Computed values

formula  symmetry  functional  remark  Debye temperature derived from elastic moduli [K]
Sc8FeCu2  C2/m  DFT (PBEsol)  -  350.2
V5Pd7  C2/m  DFT (PBEsol)  -  417.6
LaYAgZn  P4mm  DFT (PBEsol)  -  215.4
TiTaMo4  Cmmm  DFT (PBEsol)  -  423.4
Ti3MoSi4  Cmc21  DFT (PBEsol)  -  609.1
SrPb2SnO  P4/mmm  r2SCAN meta-GGA  -  213.6
Pd6CuZn2  Fmmm  DFT (PBEsol)  -  318.3
SrRh5P2  Immm  r2SCAN meta-GGA  -  355.0
Cd2Si2PAs3  C2  DFT (PBEsol)  -  311.5
SnGeSi5C  I-4  DFT (PBEsol)  -  512.5
MnFeCu2Te4  P-42m  MACE-MPA-0 (machine-learned potential)  not the ground state  176.9
PtNi2B  Cmcm  DFT (PBEsol)  -  351.5